HSE06 hybrid DFT run on WMoO4F4 (C2/m, #12) (remark: doubtful: it includes the strain energy of another functional's geometry) finished: energy of mixing from WO2F2 and MoO2F2 in the Cmcm structure = 6.459 meV/atom